Simulation summary

Calculations on an In atom (bonded to 5 O; to 6 O without the defect; 2.61 Å from the defect) at an O vacancy (charge 0; the missing O was bonded to 2 In, 1 Ga and 1 Zn; nearest metals Zn at 1.5 Å, Ga at 1.6 Å, In at 2.3 Å, In at 2.6 Å and Zn at 3.8 Å) in low-density amorphous InGaZnO4 (5.53 g/cm³) with HSE06 on r2SCAN geometries (remark: such values missed their lab check, which had only other elements; a learned potential made the glass) yield a QCC C_Q for In-115 of -211 MHz.

With CCSD(T)//ωB97X-D3(BJ), we obtain for the gas-phase DEA reaction IrO3 + e⁻ → IrO2 + O⁻ (remark: not checked against measurements; spin-contaminated) a 0 K thermochemical limit for the reaction of 2.77 eV.

Calculations on wurtzite Al0.75Sc0.25N with 16.7% Gd on the cation sublattice (zero pressure, one Al28Sc12Gd8N48 SQS) with r2SCAN (remark: the same calculation in r2SCAN+rVV10 missed its lab check) yield a square of the thickness-mode electromechanical coupling factor k_t of 16.4 %.

With spin-polarized r2SCAN+rVV10 on geometries relaxed without spin, we obtain for a shorted MFM capacitor with a Pca21 ZrO2(001) ferroelectric layer and LaNiO3(001) electrodes (LaO termination) (8 cation planes thick, cubic perovskite LaNiO3 strained to fit the film, abrupt single-domain model, polarization counted from cubic fluorite) (remark: the same calculation in HSE06 missed its lab check; the electrode is strained by up to 5.7%; an electrode reconstructed) an n-type Schottky barrier with polarisation pointing away from the interface of 2.76 eV, an n-type Schottky barrier with polarisation pointing towards the interface of 2.42 eV, an E_F − E_V at the interface that the polarisation points away from of 1.61 eV and a hole Schottky barrier height with polarization pointing toward the interface of 1.95 eV.

With HSE06, we obtain for C on N's site in wurtzite AlN (space group P63mc) (in its lowest form at each charge) (remark: not checked against measurements) a Fermi level above E_V at which the stable charge state changes between 0 and -1, for a hydrostatic volume change of -1.5% of 1.687 eV, a Fermi level above E_V at which the stable charge state changes between 0 and -1, for a hydrostatic volume change of +1.5% of 1.665 eV, an ε(0/-1) − E_VBM at -2% biaxial (001) strain of 1.875 eV, an ε(0/-1) − E_VBM at +2% biaxial (001) strain of 1.558 eV, a Fermi level above E_V at which the stable charge state changes between 0 and -1, for the lowest-energy defect orientation at -1% strain under uniaxial stress along [100] of 1.709 eV and a Fermi level above E_V at which the stable charge state changes between 0 and -1, for the lowest-energy defect orientation at +1% strain under uniaxial stress along [100] of 1.657 eV.

With r2SCAN, we obtain for In2O3 (Ia-3) at a substitutional Cl doping level of 1.9×10²¹/cm³ (4.17% of O positions) (periodic array of neutral dopants, at the undoped r2SCAN lattice, site symmetry 1) (remark: not checked against measurements) an avg. NN bond length at the Cl atom of 2.518 Å, a min. NN distance of Cl of 2.398 Å, a largest distance from Cl to a nearest neighbor of 2.662 Å, a Cl offset from the regular lattice position of 0.30 Å and an average first-nearest-neighbor (1NN) distance at the host site prior to substitution of 2.188 Å.

Calculations on Hf on Ge's site in zinc-blende GeSi (space group F-43m) (with the pure elements as reservoirs) with r2SCAN with HSE06 band edges (remark: not checked against measurements) yield a defect formation energy E^f for a mid-gap Fermi level of 2.48 eV and a favoured charge state with the Fermi energy at the middle of the band gap of 0.00 e.

With rev-vdW-DF2, we obtain for the band of the antisymmetric Sn-H stretch of SnH3 bonded to Ge (2 modes per cell) at the reacting site after the step SnH4(g) → SnH3* + H* (at the two atoms of one dimer (bare Ge and bare Ge)) on otherwise H-passivated Si(001)-(2×1) surface (2.4 nm² per periodic cell) (remark: not checked against measurements; the product may have lower forms) a surface-normal component of the infrared intensity per cell of 35 km/mol.

Calculations on InTi2C MAX phase with r2SCAN (remark: not checked against measurements) yield a resistivity–mean free path product for transport along a, constant-λ approximation of 14.5 ×10⁻¹⁶ Ω m², a product of bulk resistivity and electron mean free path for current along c, with constant mean free path of 76.9 ×10⁻¹⁶ Ω m² and a ρλ averaged over directions at constant λ of 19.8 ×10⁻¹⁶ Ω m².

Calculations on N on O's site in amorphous Ga-Zn oxide (Ga:Zn = 1:5) (at an O site originally bonded to Ga at 1.81 Å, Zn at 1.86 Å, Zn at 1.92 Å, Fermi level at the conduction band minimum, against ½N2 and ½O2) with HSE06 (remark: a learned potential made the glass; not checked against measurements, and a related check on crystals missed; one site in one model; includes a lasting rearrangement of the glass) yield an E_form, charge state +1 of 4.93 eV.

With r2SCAN, we obtain for amorphous In_1Ga_2O_x (remark: a learned potential made the glass; sensitive to soft modes) an ionic part of the static dielectric constant of 9.2.

With ωB97M-V/C-PCM//B3LYP-D4 with no outer waters, we obtain for the aqueous equilibrium [Ca(H2O)9]²⁺ + C4H4O6²⁻ ⇌ [Ca(C4H4O6)(H2O)5] + 4 H2O (ligand, in any protonation state: L-tartrate) (remark: the same calculation in ωB97M-V/SMD missed its lab check) a log10 of the association constant at 25 °C of 11.0.